Calculated properties

crystal; case; functional; remark; result
OH-terminated α-cristobalite SiO2(101) with 4.9 OH nm⁻² as single silanols; "reaction O-Al(OMe)2* + H2O → O-Al(OH)(OMe)* + MeOH (co-reactant's ligand exchange; following O-H* + Al(OMe)3 → O-Al(OMe)2* + MeOH; the grafted Al is bonded to one O and one OH of the surface), calculated in a cell of 1.63 square nanometers"; r²SCAN+rVV10; this method missed its lab check on barriers; "intrinsic activation energy (adsorbed state to transition state) 0.36 eV; barrier height measured from the separated reactants -0.72 eV; reverse activation energy relative to the adsorbed products 0.10 eV"
hydroxylated wurtzite ZnO(0001) with 5.6 bridging OH/nm²; reaction OH* + N2H4 → NHNH2* + H2O (surface group's replacement), cell cross-section 1.08 nm² parallel to the surface; r²SCAN+rVV10; "not checked against measurements; a more strongly bound state lies off this path; the polar slab has an unscreened field; the product isn't quite the equation's"; "ΔE‡ (from the adsorbed state) 0.19 eV; overall reaction barrier, maximum energy rise from any state to a subsequent state, including product desorption 1.30 eV"
β-Si3N4(0001) with 6.0 NH2 and 6.0 NH per nm²; "reaction N-Si(SiCl3)Cl2* + NH3 → N-Si(SiCl3)Cl(NH2)* + HCl (co-reactant's ligand exchange; following N-H* + Si2Cl6 → N-Si(SiCl3)Cl2* + HCl; the grafted Si is bonded to one NH of the surface; SiCl3 = trichlorosilyl), 1.50 nm² cell"; ωB97M-V//r²SCAN+rVV10; "r2SCAN+rVV10 missed its lab check on barriers; the saddle may be that of another motion"; "Ea, largest rise from a local minimum to a saddle point 0.74 eV; ETS − E(separated reactants) 0.20 eV"
H-covered Ge(111) with one adatom bound to each topmost Ge; "etch step (*Ge)GeH3 → *GeH + GeH2(g) (GeH2 leaving; once the site has reacted with 2 H2), computational cell spanning 1.25 nm² in the surface plane"; RPBE//r²SCAN+rVV10; "r2SCAN+rVV10 missed its lab check on barriers; a lower path may exist; the saddle covers only part of the step"; "activation energy Ea 1.36 eV; effective barrier (largest energy rise from an earlier to a later state along the pathway, including desorption) 1.36 eV"
Si(110), with one H on each top Si atom; etch step (*Si)(*SiH)2Si• + SF4(g) → (*Si)(*SiH)2SiF + SF3(g) (the dangling bond taking F from SF4), 1.25 nm² cell; HSE06-D3(BJ)//r²SCAN+rVV10 with a ωB97M-V cluster correction; "r2SCAN+rVV10 missed its lab check on barriers; semilocal DFT tends to lower or remove radicals' barriers"; "barrier height ΔE‡ above the adsorbed pre-reaction complex 0.42 eV; energy of the transition state with respect to the infinitely separated reactants 0.23 eV; effective barrier (largest energy rise from an earlier to a later state along the pathway, including desorption) 0.42 eV"
H-covered Si0.5Ge0.5(001)-2×1, strained to the lattice of Si (−2.0%); "reaction BH3(g) + H* → BH2* + H2(g) (exchange with a surface group; the two bonds swap partners) at a surface Si atom, 2.36 nm² cell"; RPBE//r²SCAN+rVV10; "not checked against measurements; one random arrangement of the alloy; other bonds change too"; Ea, largest rise from a local minimum to a saddle point 0.62 eV
amorphous InGaZnO4 with 6.9 OH per nm²; reaction O-H* + Ta(NMe2)5 → O-Ta(NMe2)4* + HNMe2 (first ligand exchange), 1.16 nm² cell; RPBE//r²SCAN+rVV10; "r2SCAN+rVV10 missed its lab check on barriers; a barrierless path may exist; crowded by its periodic images; one patch of a glass that a learned potential made; the saddle may be that of another motion"; "reaction barrier starting from an intermediate, E_act 0.26 eV; ETS − E(separated reactants) 1.11 eV"
clean m-HfO2(-111); reaction H2S → SH* + H* (dissociative adsorption), calculated in a cell of 1.31 square nanometers; HSE06-D3(BJ)//r²SCAN+rVV10; r2SCAN+rVV10 missed its lab check on barriers; "intrinsic activation energy (adsorbed state to transition state) 0.02 eV; barrier height measured from the separated reactants -0.93 eV; energy barrier in the reverse direction 0.52 eV"
otherwise adsorbate-free InN(10-10) surface; "reaction H2O(g) + H* → OH* + H2(g) (exchange with a surface group; the molecule's H atom bonds to the surface group's H atom, and the rest of the molecule stays on the surface) at a surface In atom, cell cross-section 1.61 nm² parallel to the surface"; RPBE//r²SCAN+rVV10; not checked against measurements; "ΔE‡ (from the adsorbed state) 0.81 eV; ETS − E(separated reactants) 0.40 eV; reverse activation energy from the adsorbed products 0.48 eV"
α-AlF3(01-12) at its fivefold-coordinated site; "ligand transfer F* + AlCl(CH3)2 → Cl* + AlF(CH3)2, which hands Cl to a top Al atom (originally bonded to 5 F; already with 1 Cl in place of as many F), simulation cell with a 1.92 nm² cross-section parallel to the surface"; r²SCAN+rVV10; "this method missed its lab check on barriers; a lower path may exist; other bonds change too; the products lie above the transition state; the saddle covers only part of the step; the saddle may be that of another motion"; "activation barrier from the start of the path 0.04 eV; ETS − E_separated reactants -1.39 eV"
bare 4H-SiC(11-20); etch step Br2(g) → Br (on 1 C and 1 Si) + Br (on 1 Si) (Br2 breaking its Br-Br bond), simulation cell with a 1.07 nm² cross-section parallel to the surface; RPBE//r²SCAN+rVV10; not checked against measurements; "barrier height measured from the adsorbed state 0.02 eV; ETS − E_separated reactants -0.68 eV; transition-state energy relative to the final state, ETS − EFS 0.49 eV"
a-Al2O3 with 7.2 F/nm²; ligand transfer F* + NbCl5 → Cl* + NbFCl4, which hands Cl to a top Al atom (originally bonded to 2 O and 2 F), simulation cell with a 1.11 nm² cross-section parallel to the surface; r²SCAN+rVV10; "this method missed its lab check on barriers; a higher saddle may lie on the way; one patch of a glass that a learned potential made; the surface is metastable, as it has a lower form"; "barrier height measured from the adsorbed state 0.68 eV; ETS − E_separated reactants -0.77 eV; reverse activation energy from the adsorbed products 0.14 eV; overall activation energy with desorption included, taken as the largest climb from any state to a later one 1.45 eV"
clean GaP(110); "reaction SbH3(g) → SbH2* + H* (dissociative adsorption; SbH2 goes to the Ga atom and H to the P atom) at two bonded surface atoms (bare Ga and bare P), 1.25 nm² cell"; RPBE//r²SCAN+rVV10; r2SCAN+rVV10 missed its lab check on barriers; "intrinsic activation energy (adsorbed state to transition state) 0.98 eV; barrier height measured from the separated reactants 0.89 eV; energy barrier in the reverse direction 1.38 eV"
F-terminated m-ZrO2(-111) (18.0 F nm⁻²); "ligand transfer F* + SiCl4 → Cl* + SiFCl3, which hands Cl to a top Zr atom (originally bonded to 5 F and 3 O; already with 1 Cl in place of as many F), simulation cell with a 1.33 nm² cross-section parallel to the surface"; rev-vdW-DF2//r²SCAN+rVV10; "r2SCAN+rVV10 missed its lab check on barriers; a higher saddle may lie on the way; the starting surface has a lower form; the surface is metastable, as it has a lower form"; "barrier height measured from the adsorbed state 1.26 eV; ETS − E_separated reactants 0.91 eV; reverse activation energy from the adsorbed products 0.53 eV"
otherwise hydrogen-terminated Ge(001) 2x1 surface; reaction H* + Cl* → HCl(g) (recombinative desorption) at neighbouring atoms of two dimers in one row (Ge-H and Sn-Cl), cell cross-section 2.56 nm² parallel to the surface; rev-vdW-DF2//r²SCAN+rVV10; "r2SCAN+rVV10 missed its lab check on barriers; no saddle was found"; energy barrier 1.69 eV